First-principles data

DFT-HSE06 gives the oxygen-vacancy pair (ON–VAl) in wurtzite aluminium nitride in P6_3mc (charge +1, spin 3/2, about Cs symmetry, nucleus: Al with 4 N at 1.87 to 1.89 Å, 1.89 Å from the atom with the most spin, mean of 2 alike) (remark: a state with opposed spins is lower; the ground state is unsure) a ²⁷Al quadrupolar coupling constant of 4.17 MHz, an EFG asymmetry parameter η of 0.09, a spin-up minus spin-down electron count in the atom's Voronoi cell of 0.000 electrons, a s-orbital spin population in the atom's PAW sphere of -0.003 electrons, an atomic p spin population ρ_p (PAW sphere) of -0.006 electrons and an atomic d spin population ρ_d (PAW sphere) of 0.004 electrons.

DFT-HSE06 predicts that hafnium replacing aluminum (HfAl) in α-aluminium oxide (charge 0, spin 1/2, about C3 symmetry, nucleus: Al with 6 O at 1.85 to 1.99 Å, 5.02 Å from the atom with the most spin, mean of 3 alike) has a ²⁷Al quadrupolar coupling constant of 2.49 MHz, an EFG asymmetry parameter η of 0.19 and a spin-up minus spin-down electron count in the atom's Voronoi cell of 0.001 electrons.